ZnCdRh$_{4}$O$_{8}$ (No. 216)
functional: SevenNet-l3i5 (machine-learned potential)
polycrystalline shear wave velocity: 2.047 km/s
Debye temperature from elastic wave velocities: 300.3 K

Li$_{4}$Zn$_{3}$CdP$_{4}$ (No. 215)
functional: PET-OMAD-S+D3(BJ) (machine-learned potential)
polycrystalline shear wave velocity: 3.541 km/s
Debye temperature from elastic wave velocities: 470.0 K